## CoAu3Al6 (P3m1), (11-20) surface, 4.2 Å film
DFT-r2SCAN results
near-Fermi-level density of states (DOS, window half-width ≈ 0.2 eV): 0.483 states/eV per atom

## Ba2CdZnO2S2 (P3m1, trigonal)
DFT-HSE06 results
cell volume per atom: 22.8 A^3/atom

## Ca4ZnAl (P4/mmm, tetragonal), neutral aluminum antisite on the calcium site (4-fold site), supercell of 24 atoms
mBEEF results
near-Fermi-level density of states (DOS, window half-width ≈ 0.4 eV): 0.623 states/eV per atom

## CsKAgSb (P21/m, monoclinic), neutral antimony monovacancy, 32 atoms per supercell, pure elements as reference
DFT (LDA) results
remark: doubtful: it includes the strain energy of another functional's geometry
E_form: 2.84 eV

## Ti6PdSb2 (P31m, trigonal), neutral antimony monovacancy, supercell of 27 atoms
DFT-r2SCAN results
near-Fermi-level density of states (DOS, window half-width ≈ 0.4 eV): 1.059 states/eV per atom

## Ta5Mo4Pt (101) surface (P4/mmm, tetragonal), 6.3-Å-thick slab
optB88-vdW results
remark: doubtful: it includes the strain energy of another functional's geometry
surface energy per unit area: 3.20 J m⁻²

## Cd3AsI3 (Pm, monoclinic), germanium-on-arsenic substitution, on 1 of 4 sublattice sites
r2SCAN+rVV10 results
remark: doubtful: it includes the strain energy of another functional's geometry
substitution energy: 1.81 eV

## TiCo6Si6 (10-11) surface (P6/mmm, hexagonal), 10.9-Å-thick slab
DFT-r2SCAN results
remark: doubtful
near-Fermi-level density of states (DOS, window half-width ≈ 0.2 eV): 0.449 states/eV per atom
spin polarization near EF: -8.88 %
largest local magnetic moment (spin contribution): 1.582 μ_B